Within ωB97M-V//r²SCAN+rVV10, the reaction [C2H2N3]* + HfCl4 → Cl* + [C2H2N3]HfCl3 at a full inhibitor layer of 1,2,4-triazole (bound by triazole + OH* → C2H2N3* + H2O; 3.4 per nm²) on a-SiO2 with a surface OH coverage of 4.1 per nm² (1.45 nm² cell) (remark: not checked against measurements; an unconfirmed saddle; one patch of a glass that a learned potential made; the slab has a lower form) is found to have a ΔE‡ relative to the separated reactants of 0.18 eV and an ETS − EIS, with the adsorbed state as initial state (IS) of 1.92 eV.

The reaction [C2H3O2]* + MoO2Br2 → Br* + [C2H3O2]MoO2Br at a full inhibitor layer of acetic acid (bound by AcOH + NH2* → C2H3O2* + NH3; 4.3 per nm²) on a-Si3N4 slab terminated by NH2 (4.3 nm⁻²) and NH (4.3 nm⁻²) (1.16 nm² cell) was studied in HSE06-D3(BJ)//r²SCAN+rVV10 (remark: not checked against measurements; from a constrained structure, not a true saddle; its edge-sharing tetrahedra may be unusually reactive; one patch of a glass that a learned potential made; the slab has a lower form), where its ΔE‡ relative to the separated reactants equals 1.31 eV and its ETS − EIS, with the adsorbed state as initial state (IS) equals 2.46 eV.